DFT results

[GGA-PBEsol] Ruddlesden-Popper Sr4Hf3O10, stress-free, space group P21/c, the ideal Ruddlesden-Popper cell's axes a ≤ b (remark: the Ruddlesden-Popper cell can't hold tilts that may lower it): a-axis lattice constant = 4.079 Å, lattice parameter b = 4.079 Å, unit-cell edge length c = 28.903 Å, formula-unit volume = 240.44 Å^3